DFT results

compound; symmetry; system; functional; remark; result
C on O's site with added H near the interface of amorphous Al2O3 on amorphous InGaZnO4; -; 0.1 Å into the amorphous InGaZnO4 from interface 2; DFT-r2SCAN; "one site in one model; a metastable level in HSE06; the glass itself may hold the carrier; the passivant doesn't stay bonded at the defect; an unsure charge correction; its depth differs with its charge; the same calculation in HSE06 missed its lab check"; E_t − E_v (+2/+1), a-InGaZnO₄ 1.18 eV
hydroxylated hexagonal La₂O₃(0001) at a coverage of 10.0 OH per nm²; -; reaction O-H* + ZnEt2 → O-ZnEt* + C2H6 (first ligand exchange), 1.20 nm² supercell; r2SCAN+rVV10; -; "ZPE correction to the activation barrier, relative to the adsorbed state -0.09 eV; zero-point vibrational energy (ZPVE) correction to the TS energy, relative to the separated reactants -0.10 eV; zero-point energy correction to the adsorption energy before reaction -0.01 eV; change in zero-point energy from the separated reactants to the separated products 0.02 eV"
WC; P-6m2, no. 187; WC-type, (11-20)[0001] shear, other stress components relaxed; DFT-PBEsol; the same calculation in r2SCAN missed its lab check; ideal shear strength (ISS) taken as the first peak in true stress 42.6 GPa
chlorine interstitial defect in amorphous In-Ga-Zn oxide of metal composition In:Ga:Zn = 1:1:2; -; avg. over sites; HISS; "a learned potential made the glass; not checked against measurements; a lower hop is often missed; one hop doesn't show how mobile it is"; minimum single-hop activation energy for Cl migration, q = -1 1.60 eV
zinc-blende CdTe; F-43m, no. 216; Na interstitial (Naᵢ); DD-RSH-CAM; -; d_NN(Na–Cd) at q = +1 3.03 Å
Co; P6₃/mmc, no. 194; strained along the (11-20) plane normal, no lateral cell relaxation; DFT-PBEsol; -; "true stress at 1.2% elongation 4.64 GPa; true stress at 3% elongation 10.7 GPa; true stress at 6% elongation 18.2 GPa; true stress at 9% elongation 23.3 GPa"
clean, distorted cubic TaN(100) surface; -; intact adsorbed SiH2(NEt2)2, surface coverage 0.65 nm⁻²; r2SCAN on r2SCAN+rVV10 geometries; "the thin slab distorts; the surface is metastable, as it has a lower form"; adsorbate-modified work function 2.50 eV
amorphous multicomponent oxide with In, Ga and Zn cations in a mole ratio of 3:1:1; -; "O atom (bonded to 4 In; 3.58 Å from the defect) at interstitial H (charge -1; as H on metal; nearest metals In at 1.8 Å, In at 2.0 Å, Ga at 3.2 Å, Zn at 3.3 Å and Ga at 3.5 Å)"; HSE06 on r2SCAN geometries; "such values missed their lab check; a learned potential made the glass; usually not the lowest form at this charge"; ¹⁷O quadrupolar coupling constant C_Q 2.51 MHz
reaction Ni(CH2CHCH2)(Cp)* → Ni(CH2CHCH2)* + (Cp)* on Ni/Si-terminated NiSi(111) precovered with 3.5 CH3 per nm²; -; supercell area of 1.16 nm²; optB88-vdW//rev-vdW-DF2; "the same calculation in rev-vdW-DF2 missed its lab check on clean surfaces' barriers; the barrier may be far too high, as the path may not begin at the reactant's lowest pose; the layer rearranges into a higher form than its reference, and a lower one may exist; the clean surface was searched harder than the layer; the clean surface's value is doubtful; it binds differently on the clean surface"; ΔE_a,app (covered − clean), with gas-phase reference states 1.04 eV
ZrO₂ on SiO₂ (both amorphous); -; "O atom (bonded to 3 Zr at 1.97 to 2.60 Å; 1.5 Å from the defect's centre; 2.1 Å into the amorphous ZrO2 from the interface) at an O vacancy (charge 0; 2.8 Å into the amorphous ZrO2 from the interface) in a stack"; PBEsol ΔSCF on HSE06 geometries; "atoms' shifts narrowly missed their lab check; one small model of the interface; includes a wider rearrangement of the stack; atoms move off their sites"; "oxygen 1s binding energy minus its average over the interior of the amorphous ZrO₂ lacking the defect -0.39 eV; O 1s core-level shift in the initial-state approximation, relative to the average for atoms inside the amorphous ZrO₂ in the absence of the defect -0.32 eV; final-state relaxation component of the oxygen 1s photoemission shift from the average line inside the amorphous ZrO₂ before the defect is introduced -0.07 eV"
reaction Ru(Me-amd)2(CO)2* → Ru(Me-amd)2(CO)* + CO* on Ru(10-15) precovered with 1.8 Me-amd per nm²; -; 1.69 nm² cell, Me-amd: N,N'-dimethylacetamidinate; harmonic transition-state theory on rev-vdW-DF2; "this method missed its lab check on clean surfaces' barriers; any barrier to entering the layer is left out; may be too fast, as any rise to the separated fragments isn't counted"; log10 of the reactive sticking coefficient at 300 °C, neglecting site blocking by the layer 0.0
α-GaN; -; Ca dopant on a Ga site neighboring a Cd dopant on a Ga site (Ca_{Ga}–Cd_{Ga}), M_tot = 0 μ_B at q = 0, M_tot = 1 μ_B at q = -1; HISS; "the spin is unsure; may be a broken-symmetry spin state; such barriers missed their lab check, and real ones can be far lower"; non-radiative hole-capture barrier by Marcus theory, starting from charge state -1 0.00 eV
zinc-blende ZnS; F-43m, no. 216; Ag dopant on a Zn site neighboring a Cl dopant on a S site (Ag_{Zn}–Cl_{S}), global-minimum configuration found for each charge state; DFT-r2SCAN; not checked against measurements; "P_min (q = 0), lowest principal value of the elastic dipole tensor P_ij (P > 0 for expansion) 4.8 eV; median of the three elastic dipole tensor eigenvalues for the defect with charge 0 (positive when the crystal tends to expand) 6.6 eV; largest principal value of the elastic dipole tensor in charge state 0 (positive for lattice expansion) 6.6 eV"
monoclinic (P21/c) ZrO2 with Y on 6.25% of the cation sites and V on 6.25% of the cation sites; -; stress-free, one quasi-random Zr28Y2V2O64 cell; r2SCAN+rVV10; -; "average effective coordination number of Y 6.5; average first-shell bond length of Y 2.254 Å; average effective coordination number of Zr 6.5; average first-shell bond length of Zr 2.135 Å; average effective coordination number of V 4.3; average first-shell bond length of V 1.817 Å"
Mo(CH₂CHCHCH₂)₃* on Mo(110); -; -; RPBE//rev-vdW-DF2; "the same calculation in rev-vdW-DF2 missed its lab check; some starts fell apart, so it may be short-lived"; adsorption energy, with more negative values meaning stronger binding -3.44 eV
ferroelectric orthorhombic HfO₂; -; W dopant on a Hf site (W_{Hf}), M_tot = 1 μ_B at q = -3, M_tot = 0 μ_B at q = -4; DD-r2SCAN; -; "(-4/-3) thermodynamic transition level above the valence band edge 5.98 eV; (-4/-3) thermodynamic transition level below the conduction band edge 0.89 eV"
Co at the coincidence interface of Ir(111) with bcc Ta(110); -; one solute atom per 0.77 nm², with Ta strained 0.8% and -1.3% to fit a 6:5 surface-cell match at 19.5° rotation; DFT-r2SCAN; "not checked against measurements; an idealized interface, with no sites tried inside the Ta; the conductor would break within itself first"; surface segregation energy of the solute at the Ta fracture surface relative to a substitutional site in bulk Ir (negative = favorable) 0.15 eV
clean (010) facet of α-MoO₃; -; ligand transfer O* + WOF4 → O-WOF3* + F*, which hands F to a top Mo atom (originally bonded to 6 O), 1.29 nm² supercell; r2SCAN+rVV10; the slab may be too thin; "F-Mo distance of the newly formed bond in the product 1.90 Å; W-O distance of the newly formed bond in the product 1.95 Å"
transfer of one acetylacetonate ligand from adsorbed Rh(acac)3 to the Rh(100) surface to leave adsorbed Rh(acac)2; -; acac: acetylacetonate; optB88-vdW//rev-vdW-DF2; this method puts whole depositions too far uphill; energy change of the surface reaction, each species adsorbed on its own -1.60 eV
amorphous Al2SiO5; -; reaction Si-O + HCl → Si-Cl + H-O of one molecule with one Si-O bond, at one 1.63 Å bond picked as typical, with the attacked Si bonded to 4 O, and the leaving O to 2 Si at an angle of 137° to the bond; r2SCAN+rVV10; "not checked against measurements; a learned potential made the glass; other bonds change too; the search is unsure in glasses with a metal; includes a lasting rearrangement of the glass"; energy of the molecular precursor state relative to the gas-phase molecule plus the empty glass 0.27 eV
Cl on the Cu site at the metastable θ-CuAl₂(001) (Al-terminated)‖WC-type TaN(0001) (Ta-terminated) coincidence interface; -; Γ = 1/1.08 atoms/nm², 3:15 interface supercell, twisted by 15°, TaN lattice strained 0.1% and -3.7%; RPBE; "the same calculation in r2SCAN missed its lab check; an idealized interface, with no sites tried inside the TaN; the clean interface may be only metastable; may depend strongly on the coverage; the fracture surfaces are metastable; the conductor would break within itself first"; change in ideal work of separation per segregant atom, Rice-Wang thermodynamic model, segregant on the CuAl₂ fracture surface (negative if embrittling) -3.12 eV
the third intermediate in the aqueous cleavage of the Si-Si bond of SiF3-SiF3 (a cluster model of silicon) by HF2⁻; -; "3 further explicit waters, etchant at 1 mol/L, associative path; at this point: with the bond broken and a new group on the center"; B3LYP-D4/C-PCM; -; Si–Si(leaving group) distance 4.514 Å
reaction WOF4(g) + 2 HCHO(g) → W(s) + CO2(g) + CO(g) + 4 HF(g); -; -; ωB97M(2) with measured sublimation enthalpies; the same calculation in ωB97M-V missed its lab check; reaction enthalpy at 298 K 1.42 eV
bare TiN (100) substrate; -; "surface Ti atom (bonded to 5 N, and to Cl of the adsorbate; 0.1 Å below the adsorbate-free surface's top heavy atom; one of 2 alike) beside the adsorbed product of the step BCl3 → BCl2* + Cl*, surface coverage 0.86 nm⁻²"; r2SCAN+rVV10; the product may have lower forms; "shortest Ti-N bond distance 2.01 Å; d_max(Ti–N) 2.24 Å; bond length between surface Ti and adsorbate Cl 2.60 Å"